Si: silicon with 1 B, 1 P and 1 H added, and 1 Si removed, in charge state +1, structure 27e7d8 | r2SCAN | E − E_initial -1.26 eV